Calculations on P bound to the Co vacancy in cubic cobalt disilicide (Fm-3m) with DFT (r2SCAN) (remark: not checked against measurements) yield a log10 of the vacancy concentration per host atom required to trap 50% of the P at 100 °C of -24.7, a log10 of the vacancy concentration per host atom required to trap 50% of the P at 400 °C of -13.6 and a log10 of the vacancy concentration per host atom required to trap 50% of the P at 800 °C of -8.5. With PBEsol on rescaled r2SCAN geometries, we obtain for P trapped at a vacancy of Si in NiSi (Pnma) (remark: not checked against measurements; the lowest interstitial has a host atom off its site, which may take a high barrier to reach; in the undisturbed crystal it would dissolve less, bind to vacancies much more strongly and perhaps move faster) a log10 of the vacancy concentration per host atom required to trap 50% of the P at 100 °C of -61.1, a log10 of the vacancy concentration per host atom required to trap 50% of the P at 400 °C of -33.8 and a log10 of the vacancy concentration per host atom required to trap 50% of the P at 800 °C of -21.2. Calculations on P bound to the Si vacancy in hexagonal tantalum disilicide (P6222) with RPBE on rescaled r2SCAN geometries (remark: not checked against measurements) yield a log10 of the vacancy concentration per host atom required to trap 50% of the P at 100 °C of -78.1, a log10 of the vacancy concentration per host atom required to trap 50% of the P at 400 °C of -43.7 and a log10 of the vacancy concentration per host atom required to trap 50% of the P at 800 °C of -27.7.